Calculated properties

Formula; Space group; System; Theory; Remark; Result
Ni12AgSn3; P4/mmm; -; r²SCAN; doubtful: it includes the strain energy of another functional's geometry; E_f -0.02 eV/atom
TaPd3; P21/m; -; WC; -; DOS near EF (about ±0.4 eV) 0.444 states/eV per atom
CoPd2Al3 intermetallic; P4/mmm, no. 123; (101) face, film thickness 11.1 Å; GGA-PBEsol; -; "DOS near EF (about ±0.2 eV) 0.473 states/eV per atom; maximum site-projected spin moment 0.055 μ_B; spin polarization P close to the Fermi level 3.21 %"
Ti2Pt3Zn; C2/m; (100) surface, 12.3 Å film; HSE; -; "DOS near EF (about ±0.2 eV) 0.290 states/eV per atom; spin polarization P close to the Fermi level -9.12 %; maximum site-projected spin moment 0.808 μ_B"
CaZn2GaSi; I-4m2; (100) surface, 4.0 Å film; r²SCAN; -; surface energy σ 0.86 J/m^2
SnTeS4; -; Bi_Sn in a sheet, substitution level 1/12; r²SCAN; doubtful; substitution energy E_sub 1.03 eV
Cu2ZrS3 (copper zirconium sulfide); P2_1/m, no. 11; sheet, 1L; r2SCAN+D3(BJ); -; E_f -0.91 eV/atom
K3In2Br5 (potassium indium bromide); I4/mmm, no. 139; -; HSEsol; -; effective mass of electrons 0.36 m0
sodium permanganate; P2_1/c, no. 14; -; r2SCAN+rVV10; doubtful: it relaxed to a cell whose proportions differ from the given one's by over 8%; E_f -1.52 eV/atom
BaCaPt; P4/nmm; (100) surface, 9.4 Å film; GGA-PBEsol; -; vacuum work function 2.55 eV
LaAu2Ag2 intermetallic; I4/mmm, no. 139; -; r2SCAN+SOC; -; DOS near EF (about ±0.2 eV) 0.402 states/eV per atom
NbWMoSe6; Cm; -; r2SCAN+D3(BJ); -; DOS near EF (about ±0.4 eV) 0.352 states/eV per atom